Simulation summary

r2SCAN run on β-trisilicon tetranitride, nitrogen self-interstitial (Nᵢ), M_tot = 0 μ_B at q = -1, M_tot = 1 μ_B at q = -2, metastable state at q = -1 (remark: one charge is never the lowest (negative U); from an extrapolated curve; such values missed their lab check) finished: Franck–Condon relaxation energy in charge state -2 after a vertical transition from charge state -1 = 3.10 eV, Huang–Rhys factor on the q = -2 potential energy surface, starting from the q = -1 structure = 42
DD-r2SCAN run on monoclinic hafnium dioxide, interstitial nitrogen (Nᵢ), spin state with total moment 1 μB for defect charge -2 and 0 μB for defect charge -3 (remark: one charge is never the lowest (negative U); the same atoms are lower as another defect; such values missed their lab check) finished: Franck–Condon relaxation energy in charge state -2 after a vertical transition from charge state -3 = 1.89 eV, Huang–Rhys factor on the q = -2 potential energy surface, starting from the q = -3 structure = 82, accepting-mode phonon energy ħΩ for charge state -2, along the -2/-3 configuration coordinate = 20 meV, Franck–Condon relaxation energy in charge state -3 after a vertical transition from charge state -2 = 1.88 eV, Huang–Rhys factor on the q = -3 potential energy surface, starting from the q = -2 structure = 77, accepting-mode phonon energy ħΩ for charge state -3, along the -2/-3 configuration coordinate = 21 meV
HSE06 run on 4H-SiC (P63mc), P on Si's site next to interstitial H, on the quasi-cubic site of Si, net spin 0 μB at charge +2 and 1 μB at charge +1, in a metastable form at charge +1 (remark: one charge is never the lowest (negative U); it has rearranged away from the named sites; the pair isn't bound at some charges; such values missed their lab check) finished: Franck–Condon relaxation energy in charge state +2 after a vertical transition from charge state +1 = 0.81 eV
r2SCAN run on c-elemental silicon, interstitial germanium (Geᵢ), M_tot = 1 μ_B at q = +1, M_tot = 0 μ_B at q = 0, metastable state at q = 0 (remark: one charge is never the lowest (negative U); such values missed their lab check) finished: Franck–Condon relaxation energy in charge state +1 after a vertical transition from charge state 0 = 0.42 eV
HISS run on α-quartz silicon dioxide, silicon–oxygen divacancy (VSi–VO), M_tot = 0 μ_B at q = +2, M_tot = 1 μ_B at q = +1, metastable state at q = +1 (remark: one charge is never the lowest (negative U); such values missed their lab check) finished: Franck–Condon relaxation energy in charge state +2 after a vertical transition from charge state +1 = 2.16 eV, Huang–Rhys factor on the q = +2 potential energy surface, starting from the q = +1 structure = 56, accepting-mode phonon energy ħΩ for charge state +2, along the +2/+1 configuration coordinate = 34 meV, Franck–Condon relaxation energy in charge state +1 after a vertical transition from charge state +2 = 2.94 eV, Huang–Rhys factor on the q = +1 potential energy surface, starting from the q = +2 structure = 56, accepting-mode phonon energy ħΩ for charge state +1, along the +2/+1 configuration coordinate = 49 meV
DD-r2SCAN run on wurtzite gallium(III) nitride (P6₃mc), substitutional copper on the gallium site (CuGa), spin state with total moment 2 μB for defect charge 0 and 1 μB for defect charge -1 (remark: such values missed their lab check) finished: Franck–Condon relaxation energy in charge state 0 after a vertical transition from charge state -1 = 0.43 eV, Huang–Rhys factor on the q = 0 potential energy surface, starting from the q = -1 structure = 8.5, accepting-mode phonon energy ħΩ for charge state 0, along the 0/-1 configuration coordinate = 42 meV, Franck–Condon relaxation energy in charge state -1 after a vertical transition from charge state 0 = 0.47 eV, Huang–Rhys factor on the q = -1 potential energy surface, starting from the q = 0 structure = 9.0, accepting-mode phonon energy ħΩ for charge state -1, along the 0/-1 configuration coordinate = 43 meV
DD-r2SCAN run on indium gallium zinc oxide (P2/m), gallium self-interstitial (Gaᵢ), ordered-cation model, N↑ − N↓ equivalent to 0 μB at q = +3 and 1 μB at q = +2, q = +3 not in its lowest-energy configuration but a metastable one (remark: the same atoms are lower as another defect; one charge is never the lowest (negative U); such values missed their lab check) finished: Franck–Condon relaxation energy in charge state +3 after a vertical transition from charge state +2 = 1.20 eV, Huang–Rhys factor on the q = +3 potential energy surface, starting from the q = +2 structure = 31, accepting-mode phonon energy ħΩ for charge state +3, along the +3/+2 configuration coordinate = 34 meV, accepting-mode phonon energy ħΩ for charge state +2, along the +3/+2 configuration coordinate = 34 meV, luminescence band width at 0 K for capture of a hole by the defect with charge +2 = 0.53 eV